Pb₆STe₅ (P-3m1) by r2SCAN → computed bandgap 0.94 eV
LaScNi₂Ga₂ (P-3m1), neutral scandium vacancy, supercell size: 24 atoms by r²SCAN+rVV10+SOC → electronic density of states near the Fermi level (within about 0.4 eV) 0.754 states/eV per atom
HfRh₆Si₄ (P-6m2), neutral silicon vacancy (9-fold site), supercell size: 33 atoms by HSE06 → electronic density of states near the Fermi level (within about 0.4 eV) 0.305 states/eV per atom
W₅RuPt₄ (P4/mmm) by PBEsol → cell volume per atom 15.0 Å3/atom
SrCa₂Zn₂ (C2/m), substitutional lanthanum on the strontium site, substitution level 1/5 by HSE06 → electronic density of states near the Fermi level (within about 0.4 eV) 0.700 states/eV per atom
Zr₄CuAs(101) surface (P4/mcc), slab thickness = 8.3 Å by HSE12 → computed bandgap 0.00 eV
SrCa8Pd6 (R-3), neutral Sr interstitial, 30-atom cell, from the pure elements by HSE06 (remark: doubtful: it includes the strain energy of another functional's geometry) → E_form 0.71 eV
CsRbMgSn (Amm2), substitutional antimony on the tin site (site 1 of 2), substitution level 1/8 by r2SCAN → cell length a 6.691 Å, b-axis length 11.82 Å, cell length c 9.225 Å, avg. dopant–NN distance (2 neighbors) 2.800 Å, volume change per atom -0.589 %
NaLaNiWO₆ (P2₁/m), substitutional manganese on the sodium site, substitution level 1/4 by r²SCAN0 → computed largest Eg near the Fermi energy 3.401 eV, computed energy separation between the highest filled and lowest empty states 1.161 eV, cell spin magnetic moment 12 μB, largest on-site spin moment 4.486 μB
Cs₂Rh₂SeS₃ (Cm) by RPA@r²SCAN → mixing enthalpy with respect to R-3m CsRhSe₂ and R-3m CsRhS₂ 1.886 meV per atom
Heusler MnCo₂Si, substitutional germanium on the manganese site, substitution level 1/8 by r2SCAN → substitutional energy 1.29 eV
HfZr₂Se₂Te₄ (P1) by r2SCAN → electronic density of states near the Fermi level (within about 0.4 eV) 0.201 states/eV per atom
dimanganese boride (Mn₂B) (Fddd), (010) face, slab thickness = 5.3 Å by LDA (remark: doubtful) → magnetic moment per atom 0.93 μ_B/atom
HfMoSb (I4/mmm) by HSE12 → electronic density of states near the Fermi level (within about 0.4 eV) 0.154 states/eV per atom
AgHg2AlSe4 (I-42m), (100) surface, 15.0 Å film by HSE06 → conduction band minimum below the vacuum level 4.97 eV
VPt₄S₃Se₇ (Cm), two-dimensional structure, layer count 2 by mBEEF → magnetic moment per atom 0.07 μ_B/atom
Ba₄GeTeI₂ (P2/m) by PBEsol → formation energy -1.44 eV per atom
Cr₂Ti₃Hf₂N₇ (R3m), substitutional carbon on the nitrogen site (site 2 of 7), 4.76% C doping by PBEsol → cell length a 3.046 Å, cell length c 50.60 Å, avg. dopant–NN distance (6 neighbors) 2.074 Å, volume change per atom 0.302 %
TiAuAl (P63/mmc) by PBEsol → formation energy -0.55 eV per atom
MgLaRhSi₂ (I-4m2) by HISS → electronic density of states near the Fermi level (within about 0.2 eV) 0.276 states/eV per atom
dihafnium silicide (Hf₂Si) (I4/mcm), substitutional magnesium on the silicon site, substitution level 1/8 by PBEsol → substitutional energy 3.76 eV
KIn₂ClBr₂(110) surface (I4/mmm), slab thickness = 9.6 Å by PET-MAD-S 1.6 (machine-learned potential) → surface energy γ 0.09 J/m²
NaAg₃TiTe₄ (P-43m) by PBEsol+DMFT → largest long-lived d-shell local moment in the paramagnetic state 0.019 μB, max. d-shell μ_inst 1.549 μB
germanium(IV) nitride (Ge₃N₄) (P31c), substitutional rhodium on the germanium site (site 2 of 2), substitution level 1/12 by r2SCAN → substitutional energy 4.31 eV